DFT results

formula; symmetry; case; functional; calculated band gap E_g [eV]
Zn5Ni2La; Immm; -; r2SCAN+rVV10; 0.00
Sc3YSb3Te; Amm2; -; DFT-HSE06; 0.00
Heusler Co2TiGe; -; -; DFT-HSE06; 0.00
CuNiYLa; Amm2; (010) surface, 7.5 Å film; DFT-HSE06; 0.00
YAlO3; C2/m; -; DFT-HSE06; 5.69
FeRhCaP2; F222; -; DFT-HSE06; 0.00
scheelite SrWO4; I41/a; -; r2SCAN+SOC; 5.02
Cu3Li; Pm-3m; -; DFT-r2SCAN; 0.00
NiPt2Si4; R-3m; (11-20) surface, 3.8 Å film; DFT-HSE06; 0.00
MnFe3Co; Cmmm; -; DFT-PBEsol; 0.00
Y3ScAg2; P4/mmm; (110) surface, 10.1 Å film; DFT-PBEsol; 0.00
BaLa2Ru6Sb6; Fmmm; -; DFT-r2SCAN; 0.00
Pt3Te2; R32; -; DFT-HSE06; 0.00
Ruddlesden-Popper ZrBa2O4; I4/mmm; (100) surface, 4.2 Å film; DFT-HSE06; 3.83
ZrAuIn; P63mc; -; DFT-r2SCAN; 0.00
YAcSr2O4I2; Amm2; -; DFT-PBEsol; 2.87